Calculated properties

C4Cl3CoO4Si [R3] (-1.5% uniaxial strain along [11-20]) was studied in r2SCAN+D3(BJ), where its energy relative to the unstrained cell equals 0.070 meV/atom and its uniaxial stress, positive in tension equals -0.070 GPa.
stannite CZGSe (uniaxial strain ∥ [110]: +3%, transverse dimensions constant) was studied in DFT (PBEsol), where its energy relative to the unstrained cell equals 6.447 meV/atom and its uniaxial stress, positive in tension equals 3.170 GPa.
HfV2C2 [R-3m] (uniaxial strain ∥ [11-20]: +3%, transverse dimensions constant) was studied in PET-OMAD-S (machine-learned potential), where its energy relative to the unstrained cell equals 12.48 meV/atom and its uniaxial stress, positive in tension equals 11.44 GPa.
Within MEAM (force field), FeSi-type PtAl (uniaxial strain ∥ [001]: -2.4%, transverse dimensions constant) is found to have an energy relative to the unstrained cell of 10.35 meV/atom and a uniaxial stress, positive in tension of -9.971 GPa.
Pd2SeS3 [P2_1] (under biaxial strain of -0.8% in the (001) plane) was studied in r2SCAN+rVV10, where its energy relative to the unstrained cell equals 1.197 meV/atom and its mean in-plane stress, positive in tension equals -1.357 GPa.
Within MACE-MPA-0 (machine-learned potential), WMoIr2Co4 [Amm2] (under biaxial strain of +1% in the (001) plane) is found to have an energy relative to the unstrained cell of 4.405 meV/atom and a mean in-plane stress, positive in tension of 5.421 GPa.
Co8NiAg [P3m1] (+3% biaxial strain parallel to (11-20), zero out-of-plane strain) was studied in EAM (force field), where its energy relative to the unstrained cell equals 22.82 meV/atom and its mean in-plane stress, positive in tension equals 9.646 GPa.
Within r2SCAN+D3(BJ), YBrClI [P-1] (-1% uniaxial deformation along [010]) is found to have an energy relative to the unstrained cell of 0.494 meV/atom and a uniaxial stress, positive in tension of -0.519 GPa.